We ran PBEsol on rescaled r2SCAN geometries on one O atom captured by the N monovacancy in WN (Pm-3m, No. 221) (oxygen with 4 W in its first coordination shell) (remark: not checked against measurements; the lowest interstitial has a host atom off its site, which may take a high barrier to reach; in the undisturbed crystal it would dissolve less, bind to vacancies much more strongly and perhaps move faster) and found that its binding energy of interstitial O to the vacancy (positive if they attract, without zero-point energy) is 3.31 eV and its binding energy of interstitial O to the vacancy (positive if they attract, with zero-point energy from r2SCAN) is 3.31 eV.